Simulation summary

Calculations on CH3CH(CH)CH3* → CH3CH(C)CH3* + H* on Al/Co-terminated CoAl(110) with optB88-vdW//rev-vdW-DF2 (remark: not checked against measurements) yield a reaction energy (each species adsorbed separately) of -0.77 eV.
Calculations on Mg/O co-substituted B1-Al0.75Sc0.25N (Mg on 2.08% of cation sites, O on 2.08% of anion sites) (zero stress, one Al35Sc12MgN47O special quasirandom structure (SQS)) with r2SCAN+rVV10 (remark: this method missed its lab check) yield an energy relative to the wurtzite phase of 148.1 meV per formula unit.